Calculated properties

crystal; space group; functional; states at the Fermi level [per eV per atom]
AlRh₄Mg₃; P4/mmm; DFT-r2SCAN; 0.39
Bi₂SnIn₂Au₇; C2/m; DFT-r2SCAN; 0.38
Zn₂HgAuMg₂Sc₂; P4̄m2; DFT-r2SCAN; 0.29
Ba2Rh5Ge4; Fmmm; DFT-r2SCAN; 0.52
AlMgAg₂Te₄; I4̄; r2SCAN+rVV10; 0.86
BiTi₃; Pm3̄n; DFT-r2SCAN; 0.52
BiGaSr₂As; P2₁/m; r2SCAN+rVV10; 0.40
Y₆C₃OS₂; C2/m; DFT-r2SCAN; 0.014
InCu₂Cl₆; C2/c; r2SCAN+U+rVV10; 0.099
Co2NiGe; P4/mmm; DFT-r2SCAN; 0.34
RhSc₃; Immm; DFT-r2SCAN; 0.85
ordered Ba₀.₅Ca₀.₅MgGa; P3̄m1; DFT-r2SCAN; 0.51